Simulation summary

Au(100)/NiO/NiO heterostructure at a strain of +1.5% by VASP (PBE+U) => work function W 3.92 eV, E_ordering 40.9 meV, work of separation W_sep 0.367 J m⁻²
Pd(100)|NiO|MgO at +2% strain by VASP (PBE+U) => work function W 3.16 eV, E_ordering 34.5 meV, work of separation W_sep 0.797 J m⁻²
W(100)/MnO/MnO stack at a strain of −2% by VASP (PBE+U) => work function W 2.85 eV, E_ordering -30.6 meV, film force per width F/w -2.67 N/m, work of separation W_sep 2.76 J m⁻²
Ag(100)|MgO|NiO at −1.5% strain by our DFT code (r2SCAN) => work function W 3.81 eV, E_ordering 113 meV, film force per width F/w 0.315 N/m, work of separation W_sep 0.576 J m⁻²
Pd(100)|NiO|NiO|NiO at +1.8% strain by our DFT code (r2SCAN) => work function W 3.82 eV, E_ordering 125 meV, film force per width F/w -8.18 N/m, work of separation W_sep 1.44 J m⁻²
Mo(100)|CaO|MnO|CaO at +1.5% strain by our DFT code (PBE) => work function W 1.46 eV, E_ordering 80.0 meV, film force per width F/w -9.73 N/m, work of separation W_sep 1.72 J m⁻²
gold (100) surface with successive layers of MgO, NiO and MgO at a compressive strain of 2% by our DFT code (r2SCAN) => work function W 3.46 eV, E_ordering 146 meV, work of separation W_sep 0.616 J m⁻²
Ag(100)|NiO|NiO|NiO at +1% strain by our DFT code (PBE) => work function W 4.23 eV, E_ordering 149 meV, film force per width F/w 5.73 N/m, work of separation W_sep 0.908 J m⁻²
Ru/Ni3/Re1/Ag1 at +2.5% strain by spin-polarised PBEsol => work function W 4.86 eV, W_sep of the cap 6.40 J m⁻²
Ir (substrate)/Co3/Ru2 (cap) strained by −1% by spin-polarised PBEsol => work function W 5.10 eV, W_sep of the cap 5.28 J m⁻²
Ir/Ni1/Co2/Ir1/Au1 multilayer under −1% strain by spin-polarised PBEsol => work function W 5.46 eV, W_sep of the cap 6.01 J m⁻²
MnO/MgO/Ag(100) at −0.5% strain by VASP (PBE+U) => work function W 2.86 eV, E_ordering 44.0 meV, film force per width F/w -6.31 N/m, work of separation W_sep 0.398 J m⁻²
Pt (substrate)/Co3/Ag1 (cap) strained by −0.8% by Quantum ESPRESSO (ultrasoft) => work function W 4.65 eV
NiO/MnO/Ag(100) under 2% tensile strain by VASP (PBE+U) => work function W 4.19 eV, E_ordering 34.9 meV, work of separation W_sep 0.448 J m⁻²
Ru (substrate)/Co3/Cu2 (cap) strained by +1.1% by Quantum ESPRESSO (ultrasoft) => work function W 4.60 eV, W_sep of the cap 3.74 J m⁻²
MgO/MnO/Mo(100) at −0.3% strain by VASP (PBE+U) => work function W 2.79 eV, E_ordering -53.1 meV, film force per width F/w 2.31 N/m, work of separation W_sep 2.53 J m⁻²